methylated amorphous SiO2 as a model for SiOCH, with 2.8 Si–CH3 nm⁻² and 1.4 OH nm⁻², reaction O-[C3H9Si]* + Si2Cl6 → O-Si(SiCl3)Cl2* + [C3H9Si]Cl at a full inhibitor layer of (dimethylamino)trimethylsilane (bound by SiMe3(NMe2) + H* → SiC3H9* + C2H7N; 0.7 per nm²), supercell area of 1.45 nm² / ωB97M-V//r²SCAN+rVV10 (remark: not checked against measurements; an unconfirmed saddle; one patch of a glass that a learned potential made; the slab may have a lower form) / ETS relative to the separated reactants: 1.76 eV / activation energy Ea referenced to the adsorbed state: 2.34 eV